Simulation summary

hybrid DFT (HSE06) predicts that the (010) surface of Zn2InTaN4 (Pmn21) (ending in Zn2N2 over InTaN, from the bulk band edges) has an electron affinity (EA) of 3.4 eV.
r2SCAN with HSE06 band edges gives Cu_{Ba} in BaCu2SnS4 (P3_121) (under the most favorable growth conditions for the defect) a defect formation energy E^f for a mid-gap Fermi level of 1.37 eV.
hybrid DFT (HSE06) predicts that the (10-10) face of LaInTeO6 (P312) (outermost layer La, subsurface 2 O, from the bulk band edges) has an electron affinity (EA) of 1.4 eV.
r2SCAN+rVV10 with HSE06 band edges predicts that N_{Te} in AgAlTeSe (I2_12_12_1) (under the most favorable growth conditions for the defect) has a defect formation energy at the valence band maximum (q = 0) of 3.56 eV and a defect formation energy at the valence band maximum (q = -1) of 3.65 eV.